| compound | symmetry | case | method | remark | result |
|---|---|---|---|---|---|
| pair of neutral V and W atoms in vacuum | - | lowest state found, E(AB) − E(A) − E(B) | scalar-relativistic Hartree-Fock | not checked against measurements; lacks spin-orbit coupling, which matters here | interatomic potential energy U(r) at r = 1 Å 129.8 eV; interatomic potential energy U(r) at r = 1.1 Å 78.96 eV; interatomic potential energy U(r) at r = 1.2 Å 48.59 eV; interatomic potential energy U(r) at r = 1.3 Å 30.42 eV; interatomic potential energy U(r) at r = 1.4 Å 19.81 eV; interatomic potential energy U(r) at r = 1.5 Å 13.33 eV |
| InGaZnO4 | #10 | Ga-site vacancy (VGa), Ga and Zn ordered in rows, charge 0, spin 1/2, about C1 symmetry, nucleus: In with 6 O at 2.13 to 2.22 Å, 4.74 Å from the atom with the most spin | HSE06 hybrid DFT | the state is in doubt; the isotropic part lacks core polarization | isotropic hyperfine coupling constant a_iso for ¹¹⁵In -7.07 MHz; axial hyperfine parameter b for indium-115 (with A∥ = a + 2b) -0.21 MHz |
| α-cristobalite SiO2(101) with a single-silanol surface concentration of 4.9 × 10¹⁴ cm⁻² | - | reaction O-Si(OEt)3* + H → O-Si(OEt)2(OCHMe)* + H2 (hydrogen abstraction by a radical; following O-H* + Si(OEt)4 → O-Si(OEt)3* + EtOH; the grafted Si is bonded to one O of the surface), periodic cell with a 1.63 nm² cross section | HSE06-D3(BJ)//r²SCAN+rVV10 with a ωB97M-V cluster correction | not checked against measurements; no other adsorption site was searched | pre-reaction adsorption energy (negative = energetically favorable) 0.09 eV |
| Si-rich a-SiN:H with 13 at.% H (Si52N56H16 model) | - | reaction Si-Si + H2O → Si-OH + H-Si of one molecule with one Si-Si bond, one 2.26 Å bond screened for low saddle-point energy, nearest neighbours 3 N plus 1 Si for the attacked Si and 3 N plus 1 Si for the leaving Si, whose remaining bonds lie 96°, 109° and 122° from this one | r²SCAN+rVV10 | this method missed its lab check on reaction energies; the glass is a bond-switching model | reaction energy ΔE referenced to the isolated molecule and the bare glass, negative if favorable -1.32 eV |
| Br atom adsorbed on pristine Ge(100) in the p(2×2) buckled-dimer reconstruction | - | adsorbate density 0.78 nm^-2 | r²SCAN+rVV10 | this method missed its lab check | Ead (negative values indicate attraction to the surface) -3.03 eV; adsorption energy E_ads, with ½ E(Br2) as the adsorbate reference -1.86 eV |
| Si(GeH3)(SiH3)(OH)-H + OH⁻ (aqueous Si-H cleavage, SiGe cluster model) | - | 1 M etchant, 3 more waters treated explicitly, associative channel | ωB97M-V/SMD//B3LYP-D4 | this method missed its lab check; the change with temperature is unreliable | Gibbs energy of activation at 80 °C taken as the largest increase from the reactants or any preceding minimum 51.9 kJ/mol; decadic logarithm of the Eyring–Polanyi rate per bond in s⁻¹ at 80 °C with etchant at 1 mol dm⁻³ 5.2 |
| SiH2(NMe2)2 adsorbed on bare W(110) | - | coverage 0.88 per nm², intact | rev-vdW-DF2 | the same calculation in r2SCAN+rVV10 missed its lab check | Ead (negative values indicate attraction to the surface) -3.48 eV |
| Al-terminated D022 Al3Nb(001) with a flat, clean surface | - | (1×1) surface cell | LAK + Boltzmann transport | the same calculation in r2SCAN missed its lab check on pure metals | 1 - p (0 for a specular surface) 0.020; excess resistivity × film thickness per surface, thick-film limit 2.94 μΩ cm nm; surface diffuseness 1 − p of the unrelaxed structure (0 = fully specular) 0.023; surface-scattering contribution to the resistivity–thickness product per surface, thick-film limit, for fully diffuse scattering (p = 0) 147.48 μΩ cm nm |
| transition state (TS) of HfCl4(g) + cyclo[OSiH2OSiH2OSiH2](g) → Hf(OSiH2OSiH2OSiH2Cl)Cl3(g) | - | singlet path; second reactant: a molecular model of a siloxane ring of three Si; surface modeled: silica | ωB97X-D3(BJ) | - | breaking Hf–Cl bond length 2.52 Å; Mayer bond order of the breaking Hf–Cl bond 0.57; breaking Si–O bond length 1.96 Å; Mayer bond order of the breaking Si–O bond 0.54; interatomic distance R(Hf-O) of the incipient bond 2.10 Å; Hf–O Mayer bond order (forming bond) 0.58 |
| ZrSiO4 | #141 | W at an interstitial site (W_i) | HSE06 hybrid DFT | a lower state may be missing; spin-orbit coupling matters here, and is left out; less sure for a partly filled d or f shell; the host's gap may be too narrow; this method missed its lab check | transition level (5+/3+) above Ev 2.71 eV; transition level (5+/3+) below Ec 3.74 eV; triple donor level (3+/2+) above Ev 3.14 eV; triple donor level (3+/2+) below Ec 3.30 eV; double donor level (2+/+) above Ev 4.22 eV; double donor level (2+/+) below Ec 2.23 eV |
| wet-etch step in which aqueous F⁻ breaks the Si-O bond of the SiO2 cluster model SiF3-OSi(OH)3 | - | 1 M etchant, 3 more waters treated explicitly, associative channel | PBE0-D3(BJ)/SMD//B3LYP-D4 | this method missed its lab check; no saddle was found, so a constrained structure stands in for it; in ωB97M-V/SMD it lies below a neighboring minimum, so is no barrier from that side | ΔG_TS1 relative to the sum of the isolated reactants (Si–F bond making, T = 25 °C) 4.9 kJ/mol |
| pair of neutral Ti and Hg atoms in vacuum | - | energies in the center-of-mass system, collision at zero impact parameter, lowest state found | scalar-relativistic LDA | not checked against measurements | turning-point distance for a collision energy of 1000 eV 0.644 Å; turning-point distance for a collision energy of 3000 eV 0.4587 Å |